First-principles data

formula; case; theory; remark; result
CH3O overlayer on NiSi(010) (mixed Ni/Si termination, b < a < c); 1.16 nm² cell; rev-vdW-DF2; "not checked against measurements; the surface itself rearranges"; "mean formation energy per adsorbate (8.7 per nm², against CH4(g), H2O(g) and H2(g)) 0.15 eV; mean formation energy per adsorbate (9.5 per nm², against CH4(g), H2O(g) and H2(g)) 0.30 eV"
acac adlayer on Co/Si-terminated CoSi2(110); 1.62 nm² cell, acac: acetylacetonate; optB88-vdW//rev-vdW-DF2; not checked against measurements; "mean formation energy per adsorbate (0.6 per nm², against CH4(g), H2O(g) and H2(g)) 3.51 eV; mean formation energy per adsorbate (1.2 per nm², against CH4(g), H2O(g) and H2(g)) 3.48 eV; mean formation energy per adsorbate (1.9 per nm², against CH4(g), H2O(g) and H2(g)) 3.55 eV; mean formation energy per adsorbate (2.5 per nm², against CH4(g), H2O(g) and H2(g)) 3.69 eV; mean formation energy per adsorbate (3.1 per nm², against CH4(g), H2O(g) and H2(g)) 4.02 eV; mean formation energy per adsorbate (3.7 per nm², against CH4(g), H2O(g) and H2(g)) 4.28 eV"
adsorbed layer of N(CH3)2 on Si-terminated TaSi2(10-12); 1.53 nm² cell; optB88-vdW//rev-vdW-DF2; "not checked against measurements; the surface itself rearranges"; "mean formation energy per adsorbate (4.6 per nm², against CH4(g), NH3(g) and H2(g)) 0.99 eV; mean formation energy per adsorbate (5.2 per nm², against CH4(g), NH3(g) and H2(g)) 1.17 eV; mean formation energy per adsorbate (5.9 per nm², against CH4(g), NH3(g) and H2(g)) 1.40 eV"
adlayer of C2H5 on Al-terminated γ-TiAl(110); 1.37 nm² cell; optB88-vdW//rev-vdW-DF2; not checked against measurements; mean formation energy per adsorbate (0.7 per nm², against CH4(g) and H2(g)) 1.18 eV
adsorbed layer of CHC on Si-terminated NiSi2(111); 1.15 nm² cell; r2SCAN+rVV10//rev-vdW-DF2; "not checked against measurements; the surface itself rearranges; at best metastable in rev-vdW-DF2; lies above a mixture of thinner and denser layers in rev-vdW-DF2"; mean formation energy per adsorbate (11.3 per nm², against CH4(g) and H2(g)) 4.26 eV
NH(ads) on Ru(10-15); 1.35 nm² cell; RPBE//rev-vdW-DF2; -; "mean formation energy per adsorbate (0.7 per nm², against NH3(g) and H2(g)) -0.21 eV; mean formation energy per adsorbate (3.0 per nm², against NH3(g) and H2(g)) -0.13 eV; mean formation energy per adsorbate (5.9 per nm², against NH3(g) and H2(g)) 0.02 eV; mean formation energy per adsorbate (8.9 per nm², against NH3(g) and H2(g)) 0.19 eV; mean formation energy per adsorbate (11.8 per nm², against NH3(g) and H2(g)) 0.45 eV; mean formation energy per adsorbate (14.8 per nm², against NH3(g) and H2(g)) 0.67 eV"
B/Pt(111) adlayer system with atomic B; 1.29 nm² cell; r2SCAN+rVV10//rev-vdW-DF2; "the surface itself rearranges; lies above a mixture of thinner and denser layers in rev-vdW-DF2"; mean formation energy per adsorbate (4.7 per nm², against BH3(g) and H2(g)) -1.93 eV
H/Mo(111) adlayer system with atomic H; 1.2 nm² cell; rev-vdW-DF2; at best metastable in rev-vdW-DF2; mean formation energy per adsorbate (23.3 per nm², against H2(g)) -0.33 eV